NbNiGe₂Si₂ (#5) by PBE => density of states within about 0.2 eV of the Fermi energy 0.605 states/eV per atom
HfTi₂VO₈ (#47) by PBEsol => average volume per atom 10.7 Å3/atom
Mo₅TiN₆ (#164) by r2SCAN+SOC => density of states within about 0.4 eV of the Fermi energy 0.612 states/eV per atom
VTaC₂ (#166), +2.25% strain applied along the [0001] axis by PBEsol => average volume per atom 10.1 Å3/atom
TiTaSiGe (#47) by PBEsol => formation enthalpy -0.41 eV atom⁻¹
ordered Ge₀.₁₂₅Si₀.₈₇₅ (#115), biaxial ε∥ = -1%, (001) plane by GFN1-xTB (tight binding) (remark: doubtful: the gap is so narrow that the bands may be inverted) => electron effective mass 0.35 mₑ
Nb4Pd3P8 (P-4m2), at 9 GPa by PBE => density of states within about 0.4 eV of the Fermi energy 0.403 states/eV per atom
HfV (#187) by PBE => average volume per atom 18.7 Å3/atom